Calculated properties

[r²SCAN+rVV10] H-passivated diamond(111), neutral S atom on C's site, lateral cell area of 0.88 nm² (remark: a carrier lies partly on the slab's underside; includes a rearrangement of the surface): average bond distance ⟨r⟩ to the surrounding host atoms for S in the second atomic plane = 1.77 Å
[r²SCAN+rVV10] (2×1) phase of H-covered Ge(001), neutral S atom on Ge's site, lateral cell area of 1.28 nm² (remark: includes a rearrangement of the surface): mean S–host bond length with S in the top atomic layer = 2.45 Å, average length of the S–host bonds in the third atomic layer, in the trough between dimer rows = 2.39 Å, mean sulfur–host bond length in the third atomic layer under a dimer row = 2.38 Å